At the optB88-vdW on rev-vdW-DF2 geometries level, an ordered monolayer of the amine C6H7N (R-NH2 → RNH2*, R = phenyl) on bare RuO2(110) surface (2.55 molecules per nm², 1 per cell) (remark: this kind of calculation missed its lab check; r2SCAN+rVV10's magnetism here may be an artefact; such changes were mostly too negative; noisy by about 0.05 eV; without spin, though the layer may be magnetic) shows a Φ_coated − Φ_uncoated of -1.45 eV.
According to r2SCAN+rVV10 on rev-vdW-DF2 geometries, an ordered monolayer of C6H6O (R-OH → RO* + ½ H2, R = phenyl) on clean Ru(0001) (3.97 molecules per nm², 2 per cell) (remark: this kind of calculation missed its lab check; such changes were mostly too negative; a ring has leant over, and binds through its carbons) has a Φ_coated − Φ_uncoated of -0.97 eV.